Simulation summary

Pd3Mo [No. 166], (11-20)-oriented surface, d_slab = 8.2 Å
functional: MS-B86bl
density of electronic states g(E) within roughly 0.2 eV on either side of the Fermi level: 0.985 states/eV per atom

Zr4CN3 [No. 123], (110)-oriented surface, d_slab = 6.9 Å
functional: LDA
remark: doubtful
density of electronic states g(E) within roughly 0.2 eV on either side of the Fermi level: 0.226 states/eV per atom